We ran r2SCAN on NiSi(212)/Si(001) interface with interstitial Cl (areal density 1.69 × 10¹⁴ cm⁻²) (remark: another sort of site lies lower; an idealized interface; this method failed its lab check) and found that its change in n-type Schottky barrier height (doped − undoped) is -0.20 eV. We ran r2SCAN on S in place of Si at the interface of C49-TiSi2(021) on Si(110) (1.19×10¹⁴ per cm²) (remark: another sort of site lies lower; an idealized interface; this method failed its lab check) and found that its change in n-type Schottky barrier height (doped − undoped) is -0.01 eV. When TiSi(010)/Si(110) interface with interstitial H (areal density 1.59 × 10¹⁴ cm⁻²) is calculated with HSE06 (remark: an idealized interface; the same calculation in r2SCAN failed its lab check), the change in n-type Schottky barrier height (doped − undoped) is 0.08 eV. When As in place of Si at the interface of Pt2Si(001) on Si(001) (1.69×10¹⁴ per cm²) is calculated with r2SCAN (remark: the Fermi level reaches a band edge; an idealized interface; this method failed its lab check), the change in n-type Schottky barrier height (doped − undoped) is -0.18 eV. We ran r2SCAN on NiGe(010)/Ge(001) contact with Sb dopant atoms on interfacial Ge sites (areal density 1.55 × 10¹⁴ cm⁻²) (remark: the Fermi level reaches a band edge; a lone dopant may differ; an idealized interface; this method failed its lab check) and found that its change in n-type Schottky barrier height (doped − undoped) is -0.15 eV. When Zn impurity on the Ga site at the Pd(001)/GaN(0001) interface (areal density 1.42 × 10¹⁴ cm⁻²) is calculated with r2SCAN (remark: a lone dopant may differ; an idealized interface; this method failed its lab check on Si and Ge), the change in n-type Schottky barrier height (doped − undoped) is 0.09 eV. We ran r2SCAN on Al_Si at the Ti(0001)/4H-SiC(0001) interface (areal density 3.05 × 10¹⁴ cm⁻²) (remark: a lone dopant may differ; an idealized interface; this method failed its lab check on Si and Ge) and found that its change in n-type Schottky barrier height (doped − undoped) is 1.24 eV. We ran r2SCAN on CoSi2(001)//Si0.5Ge0.5(001) interface, Bi on Ge/Si site (areal density 1.62 × 10¹⁴ cm⁻²) (remark: a lone dopant may differ; an idealized interface; this method failed its lab check) and found that its change in n-type Schottky barrier height (doped − undoped) is -0.11 eV. We ran HSE06 on Cl interstitial at the interface between TiN(111) and 4H-SiC(0001) (areal density 3.05 × 10¹⁴ cm⁻²) (remark: a lone dopant may differ; an idealized interface; the same calculation in r2SCAN failed its lab check on Si and Ge) and found that its change in n-type Schottky barrier height (doped − undoped) is -1.11 eV. When substitutional As on the Si site at the C49-TiSi2(131)/Si(111) interface (areal density 1.3 × 10¹⁴ cm⁻²) is calculated with r2SCAN (remark: an idealized interface; this method failed its lab check), the change in n-type Schottky barrier height (doped − undoped) is -0.17 eV. We ran r2SCAN on NiSi(212)/Si(001) contact with Sb dopant atoms on interfacial Si sites (areal density 1.69 × 10¹⁴ cm⁻²) (remark: a lone dopant may differ; an idealized interface; this method failed its lab check) and found that its change in n-type Schottky barrier height (doped − undoped) is -0.17 eV. When Si→Ge substitution at the CoSi2(110)/Si(110) junction interface (areal density 1.59 × 10¹⁴ cm⁻²) is calculated with r2SCAN (remark: an idealized interface; this method failed its lab check), the change in n-type Schottky barrier height (doped − undoped) is 0.00 eV. We ran r2SCAN on Se in place of Si at the interface of NiSi(001) on Si(001) (0.56×10¹⁴ per cm²) (remark: a nearly equal site gives another shift; an idealized interface; this method failed its lab check) and found that its change in n-type Schottky barrier height (doped − undoped) is -0.06 eV. We ran r2SCAN on Mg impurity on the Ga site at the Pt(001)/GaN(0001) interface (areal density 0.71 × 10¹⁴ cm⁻²) (remark: an idealized interface; this method failed its lab check on Si and Ge) and found that its change in n-type Schottky barrier height (doped − undoped) is 0.11 eV. When H interstitial at the NiSi(001)/Si(001) interface (areal density 0.56 × 10¹⁴ cm⁻²) is calculated with r2SCAN (remark: an idealized interface; this method failed its lab check), the change in n-type Schottky barrier height (doped − undoped) is -0.01 eV. When Ge-for-In substitution at the TiN/InP interface, TiN(001) ∥ InP(001) (areal density 1.43 × 10¹⁴ cm⁻²) is calculated with HSE06 (remark: a nearly equal site gives another shift; the Fermi level reaches a band edge; a coarse k-mesh; an idealized interface; the same calculation in r2SCAN failed its lab check on Si and Ge), the change in n-type Schottky barrier height (doped − undoped) is 0.08 eV. We ran r2SCAN on Si→Al substitution at the NiSi(001)/Si(001) junction interface (areal density 0.56 × 10¹⁴ cm⁻²) (remark: an idealized interface; this method failed its lab check) and found that its change in n-type Schottky barrier height (doped − undoped) is -0.01 eV. When As in place of Si at the interface of NiSi(212) on Si(001) (1.69×10¹⁴ per cm²) is calculated with r2SCAN (remark: a nearly equal site gives another shift; an idealized interface; this method failed its lab check), the change in n-type Schottky barrier height (doped − undoped) is -0.31 eV. We ran HSE06 on O interstitial at the CoSi2(110)/Si(110) interface (areal density 1.59 × 10¹⁴ cm⁻²) (remark: this method puts another site lower; an idealized interface; the same calculation in r2SCAN failed its lab check) and found that its change in n-type Schottky barrier height (doped − undoped) is -0.01 eV. We ran r2SCAN on NiSi(100)/Si(111) contact with B dopant atoms on interfacial Si sites (areal density 0.65 × 10¹⁴ cm⁻²) (remark: a nearly equal site gives another shift; an idealized interface; this method failed its lab check) and found that its change in n-type Schottky barrier height (doped − undoped) is 0.18 eV. When substitutional B on the Si site at the C49-TiSi2(010)/Si(001) interface (areal density 0.84 × 10¹⁴ cm⁻²) is calculated with r2SCAN (remark: another sort of site lies lower; an idealized interface; this method failed its lab check), the change in n-type Schottky barrier height (doped − undoped) is 0.27 eV. We ran HSE06 on WSi2(110)/Si(001) contact with N dopant atoms on interfacial Si sites (areal density 1.12 × 10¹⁴ cm⁻²) (remark: another sort of site lies lower; a coarse k-mesh; an idealized interface; the same calculation in r2SCAN failed its lab check) and found that its change in n-type Schottky barrier height (doped − undoped) is 0.14 eV. We ran HSE06 on Sb_Si substitutional impurity at the interface between TiC(111) and 4H-SiC(000-1) (areal density 3.05 × 10¹⁴ cm⁻²) (remark: a nearly equal site gives another shift; the Fermi level reaches a band edge; an idealized interface; the same calculation in r2SCAN failed its lab check on Si and Ge) and found that its change in n-type Schottky barrier height (doped − undoped) is -0.71 eV. When Si→B substitution at the NiSi2(110)/Si(110) junction interface (areal density 0.8 × 10¹⁴ cm⁻²) is calculated with r2SCAN (remark: a nearly equal site gives another shift; an idealized interface; this method failed its lab check), the change in n-type Schottky barrier height (doped − undoped) is 0.20 eV.